Computed values

Within PET-MAD-S 1.6 (machine-learned potential), Ag2CuIn [P3m1] is found to have a bulk modulus B0 of 79 GPa. Mo₃Nb [Cmmm] was studied in PBE, where its bulk modulus B0 equals 236 GPa. Within PET-OMat-S (machine-learned potential), Ag₃Cu₃Pb₂ [Pmm2] is found to have a bulk modulus B0 of 57 GPa. CaNb₂O₆Pb [P4/mmm] was studied in MACE-MPA-0 (machine-learned potential), where its bulk modulus B0 equals 172 GPa.